DFT results

La₃NbO₇ (Cmcm), biaxial ε_∥ = -2.4%, (001) plane by PBEsol => elastic strain energy 14.21 meV atom⁻¹, average in-plane normal stress (+ tensile, − compressive) -6.576 GPa
MgZnO₂ (P4/mmm), -4.5% axial strain along [100] at fixed cross-section by PBEsol => elastic strain energy 21.32 meV atom⁻¹, applied uniaxial stress (σ > 0 for tension) -16.29 GPa
Pb6SeTe5 (P-3m1), -1% uniaxial strain along [11-20] by r²SCAN => elastic strain energy 0.538 meV atom⁻¹, applied uniaxial stress (σ > 0 for tension) -0.503 GPa
HfZrO4 (P-4m2), +1.6% biaxial strain in the (110) plane by PBEsol => elastic strain energy 6.690 meV atom⁻¹, average in-plane normal stress (+ tensile, − compressive) 6.321 GPa
HfZrTi₂O₈ (C222), biaxial ε_∥ = +1%, (100) plane by PBE => elastic strain energy 1.496 meV atom⁻¹, average in-plane normal stress (+ tensile, − compressive) 1.918 GPa
PtPdS₄, nanosheet, +3% in-plane biaxial strain by PET-MAD-S 1.6 (machine-learned potential) => elastic strain energy 16.39 meV atom⁻¹, average in-plane stress σ_2D (+ tensile, − compressive) 2.346 N/m
HfGe4SiN8 (R3m), -0.8% biaxial strain in the (10-10) plane by r²SCAN => elastic strain energy 2.219 meV atom⁻¹, average in-plane normal stress (+ tensile, − compressive) -3.817 GPa
Ta₂WMo₂ (I4mm), biaxial ε_∥ = +1.5%, (001) plane by EAM (force field) => elastic strain energy 8.229 meV atom⁻¹, average in-plane normal stress (+ tensile, − compressive) 5.245 GPa
Si3Ge5 (Cm), +1.5% biaxial strain in the (001) plane by LDA => elastic strain energy 4.999 meV atom⁻¹, average in-plane normal stress (+ tensile, − compressive) 2.499 GPa
Ca₃In (Fm3̄m), biaxial ε_∥ = +1%, (001) plane by MACE-MPA-0 (machine-learned potential) => elastic strain energy 0.438 meV atom⁻¹, average in-plane normal stress (+ tensile, − compressive) 0.222 GPa
Si₂GeO₆ (C2), biaxial ε_∥ = +0.8%, (001) plane by PET-OMat-S (machine-learned potential) => elastic strain energy 0.447 meV atom⁻¹, average in-plane normal stress (+ tensile, − compressive) 0.654 GPa
Ga2AlAs3 (Imm2), +3% uniaxial strain along [010], other dimensions held by PBEsol => elastic strain energy 7.959 meV atom⁻¹, applied uniaxial stress (σ > 0 for tension) 3.667 GPa
SiGe₅N₈ (Pm), biaxial ε_∥ = -2%, (010) plane by PET-OMAD-S+D3(BJ) (machine-learned potential) => elastic strain energy 12.56 meV atom⁻¹, average in-plane normal stress (+ tensile, − compressive) -8.552 GPa
WSSe, sheet, +1% biaxial strain in its plane by SevenNet-0 (machine-learned potential) => elastic strain energy 2.764 meV atom⁻¹, average in-plane stress σ_2D (+ tensile, − compressive) 1.418 N/m
Hf2PtNiSn2 (R3m), -0.75% biaxial strain in the (0001) plane by PBEsol => elastic strain energy 1.970 meV atom⁻¹, average in-plane normal stress (+ tensile, − compressive) -2.105 GPa
ZrTi₇Si₈ (Pmmm), +2% axial strain along [100] at fixed cross-section by PBEsol (remark: doubtful) => elastic strain energy 2.944 meV atom⁻¹
Pb₃SnSTe₃ (P4/mmm), biaxial ε_∥ = +0.5%, (001) plane by PBEsol => elastic strain energy 0.628 meV atom⁻¹, average in-plane normal stress (+ tensile, − compressive) 0.667 GPa
SnSi₃Ge₄ (Amm2), +1.2% axial strain in the [010] direction by PBEsol => elastic strain energy 1.122 meV atom⁻¹, applied uniaxial stress (σ > 0 for tension) 1.340 GPa
SiO2 (P6222), -3% biaxial strain in the (11-20) plane by BKS (force field) => elastic strain energy 17.50 meV atom⁻¹, average in-plane normal stress (+ tensile, − compressive) -6.628 GPa
LaYO₃ (Cm), biaxial ε_∥ = -1%, (001) plane by PET-OMat-S (machine-learned potential) => elastic strain energy 2.316 meV atom⁻¹, average in-plane normal stress (+ tensile, − compressive) -2.389 GPa
Al2NP (P3m1), +2.4% uniaxial strain along [1-100] by PW91 => elastic strain energy 4.091 meV atom⁻¹, applied uniaxial stress (σ > 0 for tension) 3.515 GPa
In5Ga2P4As3 (R3m), +3% biaxial strain in the (11-20) plane by GFN1-xTB (tight binding) => elastic strain energy 15.36 meV atom⁻¹, average in-plane normal stress (+ tensile, − compressive) 3.210 GPa
Pb₂ZrTiO₆ (Amm2), biaxial ε_∥ = +1.5%, (001) plane by MACE-MPA-0 (machine-learned potential) => elastic strain energy 4.912 meV atom⁻¹, average in-plane normal stress (+ tensile, − compressive) 3.592 GPa
A-type Y₂O₃, under biaxial strain of +3% in the (112̄0) plane, other dimensions fixed by PBE => elastic strain energy 20.93 meV atom⁻¹, average in-plane normal stress (+ tensile, − compressive) 7.898 GPa